DFT results

With r²SCAN, we obtain for interstitial B at the Σ11 (113)[1-10] symmetric tilt grain boundary in fluorite CoSi2 (most stable interstitial site that displaces no host atom, one solute atom per 0.94 nm²) (remark: not checked against measurements; it's nearly two separate defects in one place) a segregation energy from its most stable form, which pushes one Co off its site into an interstice, in bulk CoSi2 (negative if bound) of 0.05 eV.
With r²SCAN, we obtain for C interstitial at the coincidence-site interface between Si-terminated CoSi₂(111) and N-terminated WC-type TaN(0001) (most stable interstitial site, one solute atom per 0.86 nm², matched at 7:12 surface cells, rotated by 10.9°, TaN strained by -2.2% and -2.2%) (remark: not checked against measurements; an idealized interface, with no sites tried inside the TaN; it's nearly two separate defects in one place; a lower structure may exist; the clean interface may be only metastable) a segregation energy from its most stable form, which pushes one Co off its site into an interstice, in bulk CoSi2 (negative if bound) of -2.44 eV.